[GGA-PBEsol] In2Al3N4Sb (R3m): softest optical mode frequency at q = 0 (negative if unstable) = 22.04 1/cm
[PET-OMat-S (machine-learned potential)] Mn2Al3In (No. 69): transverse elastic wave velocity in the polycrystal = 3.604 km/s, θ_D from the mean sound velocity = 461.3 K